## amorphous In-Ga-O with In:Ga = 1:2, O atom (bonded to 2 In and 1 Ga; 3.01 Å from the defect) at an O vacancy (charge +2; the missing O was bonded to 3 Ga; nearest metals Ga at 1.9 Å, Ga at 2.1 Å, Ga at 2.4 Å, Ga at 3.1 Å and In at 3.3 Å)
LAK on r2SCAN geometries results
remark: such values missed their lab check; a learned potential made the glass
¹⁷O quadrupolar coupling constant C_Q: 5.47 MHz

## bilayer of GaSe-type Ga2SSe (S-Ga-Ga-Se from the bottom) on HfS2 in AbC BaaB stacking, stacking notation starts at the bottom, capitals mark anions, common in-plane lattice imposed on the layers
rev-vdW-DF2 with spin-orbit coupling results
remark: not checked against measurements
valence band edge Ev at the zone centre relative to the vacuum above the top surface: -5.939 eV
projected weight of the highest-energy valence band state on layer 1 from the bottom: 0.00 %
projected weight of the highest-energy valence band state on layer 2 from the bottom: 100 %
conduction band edge at M with respect to the vacuum level above the slab: -5.094 eV
CBM weight on layer 1 from the bottom: 99 %
CBM weight on layer 2 from the bottom: 1 %

## a shorted capacitor of polar (Pca21) HfO2 (001) between W(110) electrodes, 8 cation planes thick, bcc W strained to fit the film, abrupt single-domain model, polarization counted from cubic fluorite, with 1/2 O removed and 1/2 N added for each outermost cation at its top interface, polarized toward the top interface
r2SCAN+rVV10 results
remark: not checked against measurements
top-interface CBO shift from the stoichiometric-interface value: -0.98 eV

## hydrogen–oxygen-vacancy complex in the vicinity of the Si(001)–Si₄O₅N₂ interface, d_int = 4.7 Å (in a-Si₄O₅N₂, from interface #1)
hybrid DFT (HSE06) results
remark: one site in one model; one charge is only metastable; its depth differs with its charge; this method missed its lab check
energy of the 0/-1 charge transition level above the valence-band maximum of silicon: 1.59 eV

## beta-Ga₂O₃ (C2/m), lithium–aluminum complex (LiGa–AlGa), S = 1/2 center of charge -1 and roughly C1 symmetry, on one Ga site coordinated by 4 O at 1.84 Å on average and another by 6 O at 2.00 Å on average
PBEsol on HSE06 geometries results
total spin-up minus spin-down population of the Al atoms: 0.00 electrons
total spin-up minus spin-down population of the Ga atoms: -0.01 electrons
total spin-up minus spin-down population of the Li atoms: 0.00 electrons
total spin-up minus spin-down population of the O atoms: 1.02 electrons

## the aqueous cleavage of the Si-Si bond of SiF3-Si(SiH3)(GeH3)2 (a cluster model of SiGe) by HF2⁻, 3 further explicit waters, etchant at 1 mol/L, associative path
r2SCAN-D4/SMD//B3LYP-D4 results
remark: this method missed its lab check
Gibbs energy of the fourth transition state relative to the separated reactants, Si-O forms and H transfer, 25 °C: 9.0 kJ/mol
Gibbs free energy of INT4 relative to the separated reactants (bond broken, new group on the centre) at 25 °C: -1.1 kJ/mol
ΔG‡ of TS5 measured from the separated reactants (2 H transfers, 25 °C): 4.8 kJ/mol
ΔGPC relative to isolated reactants (T = 25 °C): -134.9 kJ/mol

## atomic boron on Cu(100), boron coverage of 1.7 nm⁻², most stable position
RPBE on rescaled rev-vdW-DF2 geometries results
remark: the same calculation in rev-vdW-DF2 missed its lab check on pure metals
adsorption energy of B relative to gas-phase BH₃ − 3/2 H₂ (negative = exothermic): 0.13 eV

## the reaction N2O* → N2* + O* on Rh(111) precovered with 9.9 O per nm², 1.01 nm² cell
r2SCAN+rVV10//rev-vdW-DF2 results
remark: the same calculation in rev-vdW-DF2 missed its lab check on clean surfaces' barriers; the layer rearranges into a higher form than its reference, and a lower one may exist; the barrier may be far too high, as the path may not begin at the reactant's lowest pose; the search may have missed a lower arrangement of the layer; the slab's lower magnetic state isn't used
reverse Ea relative to isolated adsorbed products: 2.56 eV

## Ru₂Al₃ (I4/mmm), unsupported Ø 0.75 nm nanowire with [100] axial orientation, made, 10-atom Al₆Ru₄ repeat unit, axial transport at 300 K
PBEsol on rescaled r2SCAN geometries results
remark: not checked against measurements; functionals differ widely on its moments
G_ball (ΔEF = -0.2 eV): 5.18 G₀
G_ball (ΔEF = -0.1 eV): 5.00 G₀
G_ball (ΔEF = +0.1 eV): 5.99 G₀
G_ball (ΔEF = +0.2 eV): 5.61 G₀

## SiO₂(101) (α-cristobalite, 4.9 single silanols/nm²), band of the rock of CH3 bonded to N (mixed with the antisymmetric N-C stretch of CH3 bonded to N; the 3rd highest in wavenumber of 3 such; one mode per cell) at the reacting site after the step Zn-O-H* + Hf(NMe2)4 → Zn-O-Hf(NMe2)3* + HNMe2 (earlier: ZnMe2 binds at O-H and loses Me as CH4, then H2O replaces the grafted group's Me with OH, releasing CH4), 1.6 nm² supercell
rev-vdW-DF2 results
remark: such values missed their lab check in r2SCAN+rVV10; the product may have lower forms
harmonic vibrational wavenumber ν̃: 1033 cm⁻¹

## wurtzite GaN (P63mc), F on N's site next to Sc on Ga's site, net spin 0 μB at charge +2 and 1 μB at charge +1
DD-r2SCAN results
remark: one charge is never the lowest (negative U); from an extrapolated curve; such values missed their lab check
relaxation energy in charge state +1, from the equilibrium geometry of charge state +2: 1.45 eV

## reaction MoOF₄* + Zn* → MoOF₃* + ZnF* on Mo(110) precovered with 14.3 Zn per nm², 1.12 nm² surface supercell
r2SCAN+rVV10//rev-vdW-DF2 results
remark: the same calculation in rev-vdW-DF2 missed its lab check on clean surfaces' barriers; the barrier may be too low, as DFT didn't follow the whole path; DFT didn't follow the whole path
barrier height from the separately adsorbed reactants: 0.20 eV